First-principles data

[DFT-PBEsol] Ni2CuAl3 in Cmmm, at 20 GPa (remark: without LO-TO splitting): highest zone-center phonon frequency = 410 cm⁻¹